Calculated properties

Al$_2$Si$_2$TeS in P2/m by rVV10 → hole conductivity effective mass (directional harmonic mean) 0.348 m_e, shear modulus (VRH average) 16.98 GPa, modulus of elasticity (Hill average) 44.28 GPa, maximum zone-centre phonon frequency ω$_{max}$ of the modelled cell 477.3 cm^-1, mixing energy relative to AlSiTe and AlSiS in the R$\bar{3}$m structure 1.289 meV per atom, Voigt-Reuss-Hill Poisson ratio ν$_{VRH}$ 0.304
HfInSeS in R3m by DFT-r2SCAN → electronic DOS in a window of about ±0.2 eV centered on the Fermi energy 0.408 states/eV per atom, average Fermi velocity 5.402 10⁵ m/s, isotropically averaged Drude plasma energy 3.726 eV, basal-plane Drude plasma energy ħω_p 4.436 eV, c-axis Drude plasma frequency 1.516 eV, ρ$_{0λ}$ averaged over transport directions 21.23 10⁻¹⁶ Ω m²
Ba2Zn2SiSn in P-6m2 by DFT-r2SCAN (remark: doubtful) → phonon contribution to the basal-plane electrical resistivity at 300 K 46.04 μΩ·cm, 300 K lattice-scattering resistivity along c 148.2 μΩ·cm, λ 0.212, electron mean free path λ (300 K) 9.650 nm
GaIn$_2$N$_3$ in Pm by DFT-PBEsol → V/N 14.0 A^3/atom